Computed values

Crystal & Space group & Case & Theory & Work function [eV] \\
\hline
Ag$_{2}$Ba$_{5}$ & C2/c & (100) face, top layer Ba, then Ag & r²SCAN & 2.4 \\
Y$_{3}$Si$_{4}$ & Cmcm & (001) face, top layer Si, then Y & r²SCAN & 4.5 \\
Al$_{2}$FeMn & Pmmm & (110) face, top layer Al2FeMn, then Al2FeMn & r²SCAN & 4.4 \\
Ti5TaC4 & C2/m & (20-1) surface, ending in half a plane of Ti over Ti and 2 C & r²SCAN & 3.6 \\
HfSb & P2$_{1}$3 & (111) face, top layer Hf, then 3 Sb & r²SCAN & 3.9 \\
Ca$_{3}$As$_{4}$ & Fdd2 & (101) face, top layer As, then As and Ca & r²SCAN+rVV10 & 4.1 \\
Ta$_{3}$SiC$_{2}$ & P6$_{3}$/mmc & (10$\bar{1}$0) face, top layer 0.5 Si (out of TaSi), then Ta (out of TaC), C (out of TaC), TaSi$_{0.5}$ (out of TaSi) and TaC & r²SCAN & 3.9 \\
BaGe4O9 & P321 & (10-11) surface, ending in half a plane of O over Ge2O3 & r²SCAN & 6.3 \\
SrCeI4 & C2/c & (11-1) surface, ending in half a plane of I over I & r²SCAN & 3.2 \\
Zr8C5N3 & R-3m & (01-12) surface, ending in Zr4C2N2 over Zr4C3N & r²SCAN & 2.8 \\
GaIr$_{2}$LaP & P4/nmm & (100) face, top layer GaIr2LaP, then GaIr2LaP & r²SCAN & 3.8 \\
Ti3SiC & Cmcm & (010) surface, ending in half a plane of Si over 2 Ti & r²SCAN & 4.7 \\